Calculations on Si: silicon with 2 Sn added and 3 Si removed, structure 9069bd with r²SCAN yield an E − E_initial of -0.22 eV.